Simulation summary

Compound	Space group	System	Theory	Remark	Result
Fe2CoNiB4	Pm	-	MACE-MPA-0 (machine-learned potential)	without LO-TO splitting	highest Γ-point phonon frequency 715 cm^-1
rhombohedral LaNd3Zr4O14	#166	-3% biaxial strain parallel to (11-20)	DFT (PBEsol)	-	c-axis lattice parameter 17.90 Å; crystal density 6.649 g/cm3; average nearest-neighbor distance ⟨dNN⟩ 2.114 Å; shortest O nearest-neighbour distance 2.047 Å; longest center-to-vertex distance in the O coordination polyhedron 2.310 Å; out-of-plane strain normal to (11-20) 2.465 %